Calculations on PuOBr [P4/nmm, tetragonal] with r²SCAN (remark: doubtful: it includes the strain energy of another functional's geometry) yield an E_f of -3.01 eV/atom. Experiment gives it a formation enthalpy of -206.4 kcal/mol (298 K).

Calculations on Mn4Al4Si3Ge [I4mm] with GGA-PBEsol yield an E_f of -0.33 eV/atom.

Calculations on Zr6PtPd [I4/mmm, tetragonal] with MACE-MPA-0 (machine-learned potential) yield an E_f of -0.45 eV/atom.

Calculations on Sc2MnRh3 [P-3m1, trigonal] with HSE (remark: doubtful: it includes the strain energy of another functional's geometry) yield an E_f of -1.09 eV/atom.

With r²SCAN+D3(BJ)-ATM, we obtain for Cs3AuGe4 [Pmmn, orthorhombic] an E_f of -0.34 eV/atom.

With HSE, we obtain for AgCuIn2Te4 [I-42m, tetragonal] an E_f of -0.42 eV/atom.

With PET-OMAD-S (machine-learned potential), we obtain for Pd5AuAl6 [P2/m, monoclinic] an E_f of -0.80 eV/atom.

With rSCAN, we obtain for Bi2YInO6 [Pc, monoclinic] (remark: doubtful: it includes the strain energy of another functional's geometry) an E_f of -2.09 eV/atom.

With GGA-PBEsol, we obtain for Ca5Ag4Zn [P4/mmm, tetragonal] an E_f of -0.27 eV/atom.

Calculations on Tl2VF6 [Fm-3m, cubic] with r²SCAN yield an E_f of -2.66 eV/atom.

Calculations on CoNi3Cu2 [P4mm, tetragonal] with DFT-LDA (remark: doubtful: it includes the strain energy of another functional's geometry) yield an E_f of 0.07 eV/atom.

Calculations on Mg4Ag2InGaS8 [Amm2, orthorhombic] with vdW-DF3-opt1 (remark: doubtful: it includes the strain energy of another functional's geometry) yield an E_f of -1.06 eV/atom.

Calculations on Li2TiF6 [P-31m, trigonal] with OFR2 yield an E_f of -3.25 eV/atom.

Calculations on HfTiZr2Se2Te6 [P1, triclinic] with rVV10 yield an E_f of -0.88 eV/atom.

With GGA-PBEsol, we obtain for Ag2SbS3 [Imm2, orthorhombic] an E_f of -0.11 eV/atom.

With SOGGA11, we obtain for VW3Rh8 [C2/m] (remark: doubtful: it includes the strain energy of another functional's geometry) an E_f of -0.23 eV/atom.